1. TmCuAu6 in Fm-3m: r²SCAN density 16.53 g/cm³, energy above competing phases 151 meV/atom, states at Fermi level 0.27 per eV per atom
2. CrMoO3 in R-3: r²SCAN+U theoretical least direct gap 3.00 eV
3. merenskyite (palladium ditelluride): r²SCAN energy of formation -0.3 eV per atom [experiment: formation enthalpy = -75.75 kJ/mol (298.15 K, solution calorimetry)]
4. K2AgPdCl6 in Fm-3m: r²SCAN+rVV10 volume 25 Å³ per atom
5. GaGeTe (gallium germanium telluride) in R-3m: an optimally tuned hybrid (PBE-based, with a spin-orbit correction) theoretical excess of the least direct gap over the band gap, by the optimally tuned hybrid 0.00 eV
6. La2O2Te (lanthanum oxytelluride) in I4/mmm: r²SCAN theoretical band gap 2.5 eV
7. CuMn(CO3)2 in P-1, start: HSE06: spin-polarised G₀W₀@HSE06 (with PBE+U's spin-orbit coupling added) band gap by G0W0 from HSE06 with spin-orbit coupling 4.32 eV, splitting of the conduction edge between the spins by G0W0 from HSE06 with spin-orbit coupling 2.41 eV, margin from the conduction edge up to the lowest empty d level by G0W0 from HSE06 with spin-orbit coupling 0.00 eV
8. Ba2Ce2O5 in Pbam: r²SCAN+U density 5.92 g/cm³, energy above competing phases 61 meV/atom